Simulation summary

an extra Co atom in amorphous GeO2, charge 0, mean over cells' lowest sites by HSE06 on r²SCAN geometries (remark: not checked against measurements; a learned potential made the glass) -> solution energy relative to an isolated Co atom -3.52 eV
In2O3 (Ia-3) with Se on 3.12% of the In sites (9.5×10²⁰ cm⁻³), periodic array of neutral dopants, site beside 6 O, at the undoped r2SCAN lattice, site symmetry 1, no spin-orbit coupling by r²SCAN (remark: not checked against measurements; another form is close in energy, and other methods may prefer it) -> calculated second in-gap impurity band from the bottom, centroid E − E_VBM 0.47 eV, calculated onset of the second-lowest impurity band in the band gap above the VBM 0.31 eV, calculated top of the second-lowest impurity band in the gap above the valence band edge 0.50 eV, filling of the second-lowest impurity band in the gap 100 %, percentage of the second-lowest gap impurity band residing on the Se atom 15 %, percentage of the second-lowest in-gap impurity band on the neighbors of Se 63 %